DFT results

Crystal, Symmetry, Case, Functional, Result
Ta3V7O25, "P4/n, No. 85", -, DFT-r2SCAN, compression modulus 47 GPa
NaLa4Y22N26, "P4/mmm, No. 123", NM calculation, DFT-r2SCAN, enthalpy of formation -1.81 eV/atom
PdRhTe2, "P-3m1, No. 164", (01-11) surface plane, DFT-r2SCAN, E_surf 0.50 J m⁻²
Ti6C5, "P3112, No. 151", -, DFT-r2SCAN, total magnetic moment per atom 0.00 μB per atom